DFT results

amorphous In-Ga-Zn oxide (In:Ga:Zn = 2:3:1), Ga atom (bonded to 5 O; 2.99 Å from the defect) at interstitial H (charge -1; as H on metal; nearest metals Ga at 1.6 Å, Zn at 1.7 Å, Ga at 2.5 Å, Ga at 3.0 Å and In at 3.0 Å) | LAK on r²SCAN geometries (remark: such values missed their lab check; a learned potential made the glass; usually not the lowest form at this charge; includes a lasting rearrangement of the glass) | nuclear quadrupole coupling constant C_Q of ⁷¹Ga -9.0 MHz
Si, substitutional W dopant (W_Si) | r2SCAN (remark: the spin is unsure) | unpaired electron count at charge 0 2 | unpaired electron count at charge -1 1 | on-site magnetic moment of W in the 0 charge state, integrated over the PAW sphere 1.54 μB | on-site magnetic moment of W in the -1 charge state, integrated over the PAW sphere 0.77 μB
zircon (ZrSiO₄), Li at an interstitial site (Liᵢ) | r²SCAN with HSE06 band edges (remark: a lower state may be missing; a further charge may be stable) | most positive thermodynamically stable charge state 1 e | lowest charge state that is stable 0.00 e
cleavage of the MoOI₂–O bond in gas-phase MoO₂I₂ | ωB97M-V//ωB97X-D3(BJ) (remark: not checked against measurements; unsure, as CCSD(T) disagrees) | BDE(0 K) 5.67 eV
second intermediate in the aqueous cleavage of the Ge-O bond of Ge(OH)3-OSi(OH)3 (a cluster model of SiGe's oxide) by HCl, 3 further explicit waters, etchant at 1 mol/L, its parts already together, associative path; at this point: adduct | ωB97M-V/SMD//B3LYP-D4 | Ge-O Wiberg bond order (bond to the leaving group) 0.39 | IAO partial charge of the central Ge 1.61 e | net atomic charge of the leaving O from IAO population analysis -0.85 e | bond order (Wiberg) of the new Ge–Cl linkage 0.64
electron-attachment-induced cleavage of vapor-phase Si₂H₅Cl into neutral SiH₃SiHCl and the atomic hydrogen anion, parent molecule: chlorodisilane | CCSD(T)//ωB97X-D3(BJ) (remark: not checked against measurements) | thermochemical threshold at 0 K 3.05 eV
AlH₂(N(CH₃)₃)* → AlH₂* + N(CH₃)₃* on the Ir(111) surface | rev-vdW-DF2 | length of the breaking Al-N bond in the transition state 3.37 angstrom | imaginary frequency of the transition state (magnitude, rigid slab) 75 cm⁻¹ | Q_ads^TS (Bader, net) 1.11 e | ΔE_ZPE‡ for the forward reaction -0.11 eV
Au₃K₂ [Immm], r2SCAN structure, axes a < b < c | r²SCAN+SOC | ballistic conductance per unit area across the (111) plane 0.319 ×10¹⁵ S/m²
gas-phase reaction Al(NMe2)2(OH) → Al(NMe2)2 + OH | CCSD(T)//PBE0-D3(BJ) (remark: not checked against measurements) | DH_298 (bond dissociation enthalpy) 539.8 kJ mol⁻¹
SiH2(NHtBu)2 adsorbed on Mo(110), with half a layer of O in threefold hollows (2×1), coverage 0.55 per nm², reacted: split into SiC8H21N2 (on O) and H (on Mo), 1 Si-H bond opened | vdW-DF2 (remark: not checked against measurements; other products may be lower) | reaction energy for chemisorption from the gas, with reaction at the surface (negative = exothermic) -1.72 eV
an O vacancy with added N near the interface of amorphous HfO2 on amorphous InGaZn4O7, 0.2 Å into the amorphous HfO2 from interface 1 | HSE06 (remark: one site in one model; the defect moves or rebonds away from this site; a lower structure may be missing; includes a wider rearrangement of the stack; not checked against measurements) | Eb(N) at constant q = +2 (vs. free N atom, Eb > 0 means bound) 0.69 eV | detachment energy of nitrogen as a free atom when the Fermi level lies at the valence band edge of amorphous InGaZn₄O₇ 1.70 eV | N binding energy with EF at midgap of a-InGaZn₄O₇ (free-atom reference, positive = bound) 0.69 eV
FE-phase HfO₂ (Pca21) with [Sr] = 6.25% of cation sites, compensating [V_O] = 3.12% of O sites and the dopants filling consecutive cation c-planes one by one, stress-free, Hf30Sr2O62 cell | r²SCAN+rVV10 | volume per cation 33.62 Å³ | mean polar shift of the anions from ideal fluorite positions 0.255 angstrom
β-Si₃N₄ [P6₃/m], As at the N position (As_N), on the N site with 3 Si neighbours at a mean 1.74 Å, net spin 1 μB at charge -1 and 0 μB at charge -2, in a metastable form at charge -1 | DD-r²SCAN (remark: one charge is never the lowest (negative U); such values missed their lab check) | vertical luminescence energy for conduction-band electron capture, initial defect charge -1 1.61 eV | E_opt (vertical), electron photoionization to the conduction band from charge -2 3.59 eV | vertical emission energy for recombination of a valence band hole with the defect in charge state -2 3.36 eV | E_opt (vertical), hole photoionization to the valence band from charge -1 5.34 eV
wurtzite-phase GaN (0001) layer between two grounded Zr-terminated ZrN (111) contacts, 8 cation planes thick, rock-salt ZrN strained to fit the film, abrupt single-domain model, planes counted from the interface that the polarization points away from | r²SCAN+rVV10 (remark: not checked against measurements) | polar cation–anion offset (out of plane, cation plane no. 1) 0.75 angstrom | polar cation–anion offset (out of plane, cation plane no. 2) 0.66 angstrom | polar cation–anion offset (out of plane, cation plane no. 3) 0.66 angstrom | polar cation–anion offset (out of plane, cation plane no. 4) 0.66 angstrom | polar cation–anion offset (out of plane, cation plane no. 5) 0.66 angstrom | polar cation–anion offset (out of plane, cation plane no. 6) 0.66 angstrom
dissociative electron capture by gaseous SiFCl₂Br to give SiFCl₂⁻ and atomic bromine | r²SCAN-D4//ωB97X-D3(BJ) (remark: not checked against measurements) | thermochemical threshold at 0 K 1.38 eV
AlN, N interstitial (Nᵢ), charge -2, spin 1/2, about Cs symmetry, nucleus: N with 4 Al at 1.75 to 1.97 Å, with the most spin | HSE06 (remark: this charge is never the stable one) | ¹⁴N Fermi contact hyperfine constant 45.7 MHz | b(¹⁴N) in A∥ = a + 2b 23.7 MHz | ¹⁴N NQCC 2.24 MHz | η 0.23 | spin-up minus spin-down electron count in the atom's Voronoi cell 0.429 electrons | l = 0 projected spin population in the atom's PAW sphere 0.021 electrons
hydroxyl-terminated bixbyite Y₂O₃(111) with 3.1 bridging OH groups per square nanometer, C atom (in C2H5S; bonded to 2 H, C and S) of the adsorbed product of the step OH* + EtSH → SEt* + H2O, coverage 0.52 per nm² | PBEsol ΔSCF on r²SCAN+rVV10 geometries (remark: not checked against measurements; the product may have lower forms) | core-level C 1s binding-energy shift (relative to C bonded to 2 H, C and S in gaseous EtSH) -1.92 eV
aqueous conversion of [MoO3F(H2O)]⁻ (distorted trigonal bipyramidal, singlet) to [MoO3F]⁻ (tetrahedral, singlet), balanced by liquid water | PBE0-D3(BJ)/SMD//B3LYP-D4 with no outer waters (remark: not checked against measurements) | ΔG°(25 °C) -19.4 kJ mol⁻¹
a-HfO₂ with an OH site density of 6.7 sites/nm², AsH3 adsorbed, 1.19 nm² cell | transition-state theory on HSE06-D3(BJ)//r²SCAN+rVV10 (remark: not checked against measurements; one patch of a glass that a learned potential made) | Arrhenius activation energy of molecular desorption at 250 °C 0.57 eV | log10 k_des (k_des in s⁻¹) for desorption of the intact molecule at 150 °C 7.9 | log10 k_des (k_des in s⁻¹) for desorption of the intact molecule at 250 °C 9.3 | log10 k_des (k_des in s⁻¹) for desorption of the intact molecule at 350 °C 10.1 | log10 k_des (k_des in s⁻¹) for desorption of the intact molecule at 450 °C 10.7
F⁻-induced Si–Si bond scission in the silicon model cluster Si(SiH₃)₂(OH)–SiH₃ in water, 1 further explicit water, etchant at 1 mol/L, associative path | LC-ωPBE-D3(BJ)/SMD//B3LYP-D4 (remark: this method missed its lab check; B3LYP-D4 and ωB97M-V disagree, so the saddle may be misplaced; with so few waters the separated reactants lie too high, so the etchant seems too reactive) | activation free energy at 25 °C (largest rise from the reactants or any earlier minimum) 52.1 kJ mol⁻¹ | log10 of the reaction rate per bond in 1/s from the Eyring equation at 25 °C with 1 M etchant 3.7
gaseous Mg(O2CH), name: (formato)magnesium | ωB97M-V//ωB97X-D3(BJ) (remark: not checked against measurements) | vertical ionization energy 6.99 eV | AIE 6.86 eV | E(neutral) − E(anion) with both at the neutral equilibrium geometry 0.91 eV | electron affinity E(optimized neutral) − E(optimized anion) 1.10 eV | first VDE of the corresponding monoanion 1.26 eV
Cl on Se's site beside Cl on Se's site in the same plane in free-standing monolayer 2H-WSe2 | HSE06 (remark: such values missed their lab check) | ε(0/−1) − Ev 1.86 eV | Ec − ε(0/−1) 0.22 eV | ε(0/-1) vs. vacuum -3.62 eV
PdScSi [Pnma], r2SCAN structure, axes b < a < c | PBEsol + Boltzmann transport with a constant mean free path (remark: the same calculation in r2SCAN missed its lab check; so anisotropic that a polycrystal's value can lie far from the mean) | 295 K Hall concentration (unsigned, from the mean Hall coefficient) 3.27 ×10²² cm⁻³ | Hall mobility at 295 K normalized to a 1 nm mean free path 1.07 cm²/Vs
amorphous hydrogenated silicon-rich nitride (SiN:H) with 13 atomic percent hydrogen (simulation cell Si₅₂N₅₆H₁₆), over 5 cells of 124 atoms | r²SCAN+rVV10 (remark: the glass is a bond-switching model) | density 2.62 g/cm³